DFT results

| crystal | theory | D(E) averaged from about 0.2 eV below to about 0.2 eV above E_F [states/eV per atom] | spin polarisation of the electronic states near the Fermi level [%] | maximum spin magnetic moment on a single atom [Bohr magnetons] | expt. |
|---|---|---|---|---|---|
| awaruite (Ni3Fe) | vdW-DF-cx | 0.751 | -59.51 | 2.916 | ordered moment 3 μB (for Fe, ordered alloy, approximate value, neutron scattering) |